Compound; Space group; System; Method; Formation energy [eV per atom]; experiment
MnV2O5; Cc; -; r2SCAN+U; -2.34; -
orthorhombic Ca1 P1 Pd3; Aea2, orthorhombic; -; r2SCAN+rVV10; -0.83; -
orthorhombic H3 Rh1; Immm, orthorhombic; ISPIN = 1; r2SCAN meta-GGA; 0.02; -
rhombohedral Al1 F6 Li3; R-3, rhombohedral; -; r2SCAN meta-GGA; -3.45; Al1 F6 Li3 (B): formation enthalpy = -3.507 eV/atom (298 K)
tetragonal Ga4 Mn1 P5; I-4, tetragonal; -; r2SCAN meta-GGA; -0.43; -
trigonal Br1 Rh1 Te1; P3m1, trigonal; -; DFT (PBE); -0.43; -
rhombohedral F3 Pd1 Rb1; R-3m, rhombohedral; -; HSE06 hybrid DFT; -2.00; -
NaCl-type NpSb; -; -; r2SCAN+rVV10; -0.88; -